Formula & Functional & Remark & Result \\
\hline
Si2CN4(100)/TiAl(101) & r2SCAN+rVV10 & this method missed its lab check & electronic contribution to the film's out-of-plane dielectric constant 2.89 \\
film of ZrAg on InAlAs2(001) & DFT-r2SCAN & - & interface energy per unit area -1.35 J/m² \\
As2S3(010)/InP(110) & r2SCAN+rVV10 & - & ideal work of separation 0.38 J/m²; shortest interatomic distance across the interface 2.89 angstrom; interface dipole -0.31 eV \\
BeAl2O4(010)/SrCaSi(100) & r2SCAN+rVV10 & - & ideal work of separation 1.34 J/m²; shortest interatomic distance across the interface 2.19 angstrom; interface dipole 1.09 eV \\